Calculations on the Sr-Pt-Al compound SrPtAl2 (R-3m, rhombohedral) with PBEsol yield a C13 of 21.20 GPa, a C33 of 86.32 GPa, a C44 of 21.70 GPa, a Drude plasma energy ħω_p averaged over directions of 4.627 eV, a ħω_p,ab of 5.410 eV and an ωp ∥ c of 2.384 eV.
Calculations on the gold cadmium iodide Au2CdI4 (P-42m, tetragonal) with PBEsol yield a C13 of 15.38 GPa, a C33 of 21.28 GPa, a C44 of 8.79 GPa, a νH of 0.344, a longitudinal sound velocity vl (polycrystalline) of 1.957 km s⁻¹ and a transverse wave speed cT in a polycrystalline solid of 0.955 km s⁻¹.
With PBEsol, we obtain for the cadmium mercury zinc sulfide Cd3HgZn2S6 (P3m1, trigonal) a C13 of 46.57 GPa, a C33 of 114.8 GPa, a C44 of 17.88 GPa, a νH of 0.356, a longitudinal sound velocity vl (polycrystalline) of 4.209 km s⁻¹ and a transverse wave speed cT in a polycrystalline solid of 1.988 km s⁻¹.
With PBEsol, we obtain for NaAsSe2 (R3m) a C13 of 23.78 GPa, a C33 of 76.58 GPa, a C44 of 16.00 GPa, a νH of 0.281, a longitudinal sound velocity vl (polycrystalline) of 4.038 km s⁻¹ and a transverse wave speed cT in a polycrystalline solid of 2.228 km s⁻¹.
Calculations on the tungsten ruthenium silicide WRu2Si (P4/mmm, tetragonal) with LDA yield a C13 of 250.4 GPa, a C33 of 464.4 GPa, a C44 of 167.6 GPa, a νH of 0.293, a longitudinal sound velocity vl (polycrystalline) of 6.401 km s⁻¹ and a transverse wave speed cT in a polycrystalline solid of 3.466 km s⁻¹.
With PBEsol, we obtain for Na3Ca3P2Sb (P-62m, hexagonal) a C13 of 21.62 GPa, a C33 of 88.09 GPa, a C44 of 30.72 GPa, a νH of 0.210, a longitudinal sound velocity vl (polycrystalline) of 5.279 km s⁻¹ and a transverse wave speed cT in a polycrystalline solid of 3.197 km s⁻¹.
With PBEsol, we obtain for InAl4SbAs4 (R3m, rhombohedral) a C13 of 34.59 GPa, a C33 of 124.8 GPa, a C44 of 29.69 GPa, a νH of 0.274, a Vickers hardness HV from an empirical formula of 5.115 GPa and a longitudinal sound velocity vl (polycrystalline) of 5.052 km s⁻¹.
With vdW-DF3-opt1, we obtain for KHI2 (I4/mcm) a C13 of 7.85 GPa, a C33 of 16.27 GPa, a C44 of 4.52 GPa, a νH of 0.287, a longitudinal sound velocity vl (polycrystalline) of 2.465 km s⁻¹ and a transverse wave speed cT in a polycrystalline solid of 1.347 km s⁻¹.
Calculations on Hf2TiSiC4 (P3m1, trigonal) with PBEsol yield a C13 of 132.3 GPa, a C33 of 238.9 GPa, a C44 of 32.37 GPa, a νH of 0.374, a longitudinal sound velocity vl (polycrystalline) of 5.584 km s⁻¹ and a transverse wave speed cT in a polycrystalline solid of 2.504 km s⁻¹.
With r²SCAN, we obtain for titanium monotelluride (P-6m2, hexagonal) a C13 of 68.48 GPa, a C33 of 212.5 GPa, a C44 of 94.15 GPa, a νH of 0.227, a longitudinal sound velocity vl (polycrystalline) of 5.096 km s⁻¹ and a transverse wave speed cT in a polycrystalline solid of 3.027 km s⁻¹.
With PBEsol, we obtain for the yttrium indium aluminum sulfide Y2InAlS6 (R3, rhombohedral) a C13 of 51.66 GPa, a C33 of 88.59 GPa, a C44 of 19.58 GPa, a νH of 0.366, a longitudinal sound velocity vl (polycrystalline) of 5.168 km s⁻¹ and a transverse wave speed cT in a polycrystalline solid of 2.373 km s⁻¹.
With r²SCAN, we obtain for GaAl4As2P3 (I-4m2, tetragonal) a C13 of 61.65 GPa, a C33 of 128.7 GPa, a C44 of 64.71 GPa, a νH of 0.252, a Vickers hardness HV from an empirical formula of 7.602 GPa and a longitudinal sound velocity vl (polycrystalline) of 6.819 km s⁻¹.
Calculations on KBrCl2 (R-3m, rhombohedral) with LDA yield a C13 of 11.44 GPa, a C33 of 44.18 GPa, a C44 of 9.39 GPa, a νH of 0.347, a longitudinal sound velocity vl (polycrystalline) of 3.255 km s⁻¹ and a transverse wave speed cT in a polycrystalline solid of 1.576 km s⁻¹.
With PBEsol, we obtain for Al4P3As (R3m, rhombohedral) a C13 of 44.51 GPa, a C33 of 159.9 GPa, a C44 of 38.81 GPa, a νH of 0.274, a Vickers hardness HV from an empirical formula of 6.664 GPa and a longitudinal sound velocity vl (polycrystalline) of 7.223 km s⁻¹.
With PBEsol, we obtain for CdAl2Te4 (P-42m) a C13 of 22.78 GPa, a C33 of 43.39 GPa, a C44 of 19.82 GPa, a νH of 0.288, a longitudinal sound velocity vl (polycrystalline) of 3.308 km s⁻¹ and a transverse wave speed cT in a polycrystalline solid of 1.805 km s⁻¹.
Calculations on SrMgMnPt2 (I-4m2) with HSE06 (remark: not the ground state) yield a C13 of 65.96 GPa, a C33 of 130.9 GPa, a C44 of 33.54 GPa, a maximum local spin moment of 4.465 μB, a νH of 0.323 and a longitudinal sound velocity vl (polycrystalline) of 3.711 km s⁻¹.